CdCoO2 (space group Pmmm) by DFT (PBEsol) → net moment 0.00 μB per atom
Ir₃LaSi₂ (space group #191), ε_biax = -3% in the (0001) plane by PET-MAD-S 1.6 (machine-learned potential) → volume 16.2 Å³ per atom
ZrAl₂SrO₆ (space group #121) by DFT (PBE) (remark: doubtful: it includes the strain energy of another functional's geometry) → energy of formation -3.00 eV per atom
CeO2 (space group P42/mnm) by DFT-LDA → energy relative to the anatase structure -39.26 meV/atom
CSi₇ (space group #25) by SevenNet-l3i5 (machine-learned potential) → elastic Debye temperature 558.8 K
Al₂In₂P₃As (space group #6) by PET-OMat-S (machine-learned potential) → energy of formation -0.37 eV per atom
rhombohedral BiFeO3 (space group R3c) by HSE06 hybrid DFT → theoretical band gap 3.39 eV
Al₂InSb₃ (space group #156) by MACE-MPA-0 (machine-learned potential) → volume 31.8 Å³ per atom
NbTaC2 (space group P4/mmm) by SevenNet-l3i5 (machine-learned potential) → shear modulus (Hill average) 162.3 GPa, Young's modulus (Hill average) 414.5 GPa, elastic constant C11 513.5 GPa, elastic constant C12 276.7 GPa, elastic constant C13 136.2 GPa, elastic constant C33 663.5 GPa
CdSnSe2 (space group P4mm), on the lattice of CdSnS2 by rev-vdW-DF2 → density of states within about 0.2 eV of the Fermi level 0.321 states/eV per atom, mean Fermi velocity 4.048 10⁵ m/s
SnMgO₂ (space group #6) by r²SCAN+D3(BJ) (remark: doubtful: it includes the strain energy of another functional's geometry) → energy of formation -2.03 eV per atom
Hf₃Si₃N₈ (space group #174) by PET-OMat-S (machine-learned potential) (remark: without LO-TO splitting) → top optical phonon 938 cm⁻¹
Pt₂ZrSe₆ (space group #164), ε_biax = +1.2% in the (0001) plane by GFN1-xTB (tight binding) (remark: doubtful: it relaxed to a cell whose proportions differ from the given one's by over 8%) → theoretical band gap 0.00 eV
NbMo₂VO₈ (space group #47), under an applied pressure of 6 GPa by r2SCAN meta-GGA (remark: doubtful) → longest distance from V to its first shell of neighbours 1.961 Å, change in volume -2.127 %
VScSi₂ (space group #31), ε_biax = +1% in the (001) plane by DFT (PBE) → lattice constant a 3.657 Å, lattice constant b 6.822 Å, lattice constant c 5.024 Å, density 4.029 g/cm³, mean distance to the nearest neighbour 2.499 Å, shortest distance from Si to its first shell of neighbours 2.412 Å
ordered Hf₀.₅Ti₀.₅Se₂ (space group #65), under an applied pressure of 6 GPa by rSCAN → density of states within about 0.2 eV of the Fermi level 0.115 states/eV per atom